Within GGA-PBEsol, the band of the Si-H stretch of SiH2 bonded to N and O (the higher in wavenumber of 2 such; one mode per cell) at the reacting site before the step O-SiH2(NHtBu)* + H2O → O-SiH2(OH)* + tBuNH2 (earlier: SiH2(NHtBu)2 binds at O-H and loses NHtBu as tBuNH2) on amorphous InGaZnO4 surface model (OH coverage = 6.9 nm⁻²) (cell area 1.2 nm²) (remark: not checked against measurements; one small patch, and a learned potential made the glass) is found to have an infrared intensity (per cell, field normal to the surface) of 24 km/mol.

Within r²SCAN+rVV10, the band of the wag of H bonded to two B (mixed with the bend of BH bonded to B and Si; wag of BH2 bonded to B; the higher in wavenumber of 2 such; one mode per cell) at the reacting site after the step Si-H* + B2H6 → Si-B2H5* + H2 on Si(100)-(2×1), with one H on each dimer atom (1.2 nm² cell) (remark: not checked against measurements; the product may have lower forms) is found to have an infrared intensity (per cell, field normal to the surface) of 0.1 km/mol.